First-principles data

| formula | space group | system | method | result |
|---|---|---|---|---|
| TaNbSb2O10 | Pm, monoclinic | (100)-plane biaxial strain: +0.75% | PET-OMAD-S (machine-learned potential) | total energy per atom referenced to zero strain 1.631 meV atom⁻¹; direction-averaged in-plane stress σip (positive for tension) 2.638 GPa |
| CdZn3O4 | Cm | - | vdW-DF2 | harmonic average of the effective mass of holes over crystal directions 0.326 m_0 |
| Mg4STe3 | P-4m2, tetragonal | ε_biax = +1.5% in the (001) plane, all other strains zero | optB88-vdW | lowest ω_opt(Γ) (< 0 if imaginary) 48.15 cm-1 |
| PbGa2ZrO6 | R32 | - | revPBE | calculated minimum direct energy gap 2.632 eV |